Co5 Fe1 Pd2 (P3m1, No. 156), (11-20) slab, t_film = 6.4 Å
functional: GGA-PBEsol
net magnetic moment μ: 1.54 μB per atom

Bi2 Eu3 F4 S4 (I4/mmm, No. 139), 2D slab, 2-layer
functional: rVV10
net magnetic moment μ: 1.56 μB per atom

Ca1 Cl4 Mn1 (P2/m, No. 10), 2D slab, 1 monolayer
functional: DFT-LDA
net magnetic moment μ: 0.83 μB per atom

Fe1 O6 Pd2 (P-31m, No. 162)
functional: rVV10
net magnetic moment μ: 0.22 μB per atom